Simulation summary

Q: What does r²SCAN+rVV10 give for K4HoAc3S8 [R-3m, no. 166] (remark: 4f levels left out)?
A: The computed E_g^SOC is 2.81 eV.

Task: estimate the HSE result for Ba5Bi2AsO [Cmc21].
Answer: computed E_g^SOC 0.00 eV

Q: What does r²SCAN give for ZrPdAuGa [F-43m, no. 216]?
A: The computed E_g^SOC is 0.00 eV.

Q: What does HSE give for Y3GaTe2 [Immm, no. 71]?
A: The computed E_g^SOC is 0.00 eV.

Q: What does r²SCAN give for Pd2PtZn5 [I4/mmm, no. 139]?
A: The computed E_g^SOC is 0.00 eV.

Q: What does r²SCAN give for HfNb2Au6 [R-3m, no. 166]?
A: The computed E_g^SOC is 0.00 eV.

Q: What does r²SCAN give for Hf5NbMn6 [Immm, no. 71]?
A: The computed E_g^SOC is 0.00 eV.

Task: estimate the HSE result for BiHgN [P-1, no. 2].
Answer: computed E_g^SOC 0.00 eV

Task: estimate the r²SCAN result for ordered TiSb0.25As0.5P0.25 [P-3m1, no. 164].
Answer: computed E_g^SOC 0.00 eV

Task: estimate the HSE result for SrZn2Bi2 [Fmmm, no. 69].
Answer: computed E_g^SOC 0.00 eV

Q: What does HSE give for CaBi15Ti12O48 [P1]?
A: The computed E_g^SOC is 0.89 eV.

Task: estimate the r²SCAN+rVV10 result for Pt3RhTe8 [C2/m, no. 12].
Answer: computed E_g^SOC 0.00 eV

Task: estimate the r²SCAN result for Zr2N2Te [P6_3/mmc, no. 194].
Answer: computed E_g^SOC 0.00 eV

Q: What does HSE give for InSb3F18 [P-3c1]?
A: The computed E_g^SOC is 6.15 eV.

Task: estimate the r²SCAN result for Ba2MgSbO6 [R-3m, no. 166].
Answer: computed E_g^SOC 0.00 eV

Task: estimate the r²SCAN result for Cr2Ni3Pt4 [C2/m, no. 12].
Answer: computed E_g^SOC 0.00 eV